DFT results

ZrMnN2 (space group P2/c, No. 13) was studied in r2SCAN meta-GGA, where its shear modulus equals 80.9 GPa and its Young's modulus equals 212 GPa.
Within r2SCAN meta-GGA, Al3V8B6 (space group Cmmm, No. 65) is found to have a shear modulus of 145.4 GPa and a Young's modulus of 345 GPa.
Within r2SCAN meta-GGA, BaHf(PO4)2 (space group C2/m) is found to have a shear modulus of 38 GPa and a Young's modulus of 95 GPa.
Within r2SCAN meta-GGA, ReDyB2 (space group Pnma, No. 62) is found to have a shear modulus of 144.1 GPa and a Young's modulus of 354 GPa.
Within r2SCAN meta-GGA, Ce2ON2 (space group P-3m1) is found to have a shear modulus of 56 GPa and a Young's modulus of 148 GPa.
KCl3 (space group P21/c, No. 14) was studied in r²SCAN+rVV10, where its shear modulus equals 5.8 GPa and its Young's modulus equals 15.1 GPa.
When SiO2 (P3221) is measured, the shear modulus is 45 GPa (quartz) and the Young's modulus is 76 GPa (quartz, single crystal, whisker, along whisker axis). Within r2SCAN meta-GGA, α-quartz SiO2 (space group P3221, No. 154) is found to have a shear modulus of 44 GPa and a Young's modulus of 96 GPa.
Ti2CaSrO6 (space group Pmn21, No. 31) (no spin) was studied in r²SCAN+rVV10, where its shear modulus equals 97.3 GPa and its Young's modulus equals 247 GPa.
CsTaB2O6 (space group R-3m, No. 166) was studied in r2SCAN meta-GGA, where its shear modulus equals 41 GPa and its Young's modulus equals 102 GPa.
BaTeF6 (space group Pm, No. 6) was studied in r2SCAN meta-GGA, where its shear modulus equals 10.6 GPa and its Young's modulus equals 29 GPa.
Within r2SCAN meta-GGA, BaMg2S3 (space group Cmc21) is found to have a shear modulus of 13 GPa and a Young's modulus of 36 GPa.
Within r2SCAN meta-GGA, MgTiN2 (space group R-3m) is found to have a shear modulus of 170.1 GPa and a Young's modulus of 405 GPa.
Within r²SCAN+rVV10, RbMgI3 (space group R-3) is found to have a shear modulus of 6.6 GPa and a Young's modulus of 17.5 GPa.